| Compound | Case | Theory | Electronic density of states near the Fermi level (within about 0.2 eV) [states/eV per atom] | Spin polarization near the Fermi level [%] | Largest local spin magnetic moment μ_spin [μB] |
|---|---|---|---|---|---|
| TiVS4 | sheet | LDA | 0.614 | 16.42 | 0.316 |